Simulation summary

Task: estimate the r2SCAN+rVV10 with HSE06 band edges result for interstitial Co in monoclinic As2Se3 (P21/c) (in the growth that favours it most).
Answer: formation energy with Fermi level in mid gap 1.41 eV

Task: estimate the r2SCAN with HSE06 band edges result for interstitial H in LaTa3O9 (C2/m) (in the growth that favours it most).
Answer: formation energy with Fermi level in mid gap -0.53 eV